[r2SCAN] Au2BaSn2 (P4/nmm, tetragonal): highest zone-centre vibrational wavenumber excluding the longitudinal-optical (LO) shift = 144 1/cm, lowest optical phonon frequency = -13 1/cm
[r2SCAN, from the optical spectrum] SnTe3Y4 (Cmmm, orthorhombic): Drude plasma frequency = 4.16 eV
[r2SCAN+rVV10, with independent particles] Ge3V5 (P63/mcm, hexagonal): Im(ñ) of the film at 193 nm = 2.23, real part of the film's complex refractive index at 193 nm = 2.24, film thickness required to reach an optical density of 3 at 193 nm = 47 nm
[r2SCAN with the coupling to phonons] Ru3AlSi2 (Pmma): electronic heat capacity coefficient γ_el (r2SCAN functional) = 2.64 mJ/(mol K²)